DFT results

LAK with a full core hole on r2SCAN geometries predicts that an O atom (neighbours Zn at 1.99 Å (which has 4 O), Zn at 2.04 Å (5 O), Zn at 2.05 Å (5 O), In at 2.14 Å (5 O); 3.56 Å from the defect) at an O vacancy (charge 0; the missing O was bonded to 2 In and 2 Zn; nearest metals In at 1.7 Å, Zn at 2.3 Å, In at 2.5 Å, Zn at 2.6 Å and Zn at 3.1 Å) in amorphous In-Zn oxide (In:Zn = 1:3) (remark: such values missed their lab check; a learned potential made the glass; it may ionize in a larger cell; includes a lasting rearrangement of the glass) has an O K-edge absorption onset shift relative to the same atom without the defect of -0.27 eV and a shift of the intensity-weighted mean energy of the O K-edge absorption vs. the same atom with the defect absent of 0.15 eV.
r2SCAN+SOC gives zvyagintsevite (PbPd3) (structure optimized with r2SCAN) an average Fermi velocity of 3.60 ×10⁵ m/s.